GeS2 (Ibam), at 600 K by r2SCAN+rVV10 => frequency at 50% cumulative lattice thermal conductivity 102 cm-1, frequency at 90% cumulative lattice thermal conductivity 234 cm-1
alpha-quartz GeO2, electron transport by HSE06 + spin-orbit coupling => Seebeck coefficient (1e+18 cm⁻³ doping, 600 K) -471 uV/K, Seebeck coefficient (1e+19 cm⁻³ doping, 600 K) -276 uV/K, Seebeck coefficient (1e+20 cm⁻³ doping, 600 K) -108 uV/K
CuPt-ordered GaAlAs2 (R3m) by r2SCAN => explicit (electron-phonon) part of the temperature derivative of the energy gap at 300 K -0.32 meV/K, band gap ZPR at fixed lattice parameters -49 meV, explicit electron-phonon contribution to the Eg shift at 300 K (zero-point plus thermal) -119 meV
tetragonal BeP2 (P41212, no. 92), electron transport by HSE06 + spin-orbit coupling => Seebeck coefficient (1e+18 cm⁻³ doping, 300 K) -550 uV/K, Seebeck coefficient (1e+19 cm⁻³ doping, 300 K) -352 uV/K, Seebeck coefficient (1e+20 cm⁻³ doping, 300 K) -159 uV/K, Seebeck coefficient (1e+21 cm⁻³ doping, 300 K) -37 uV/K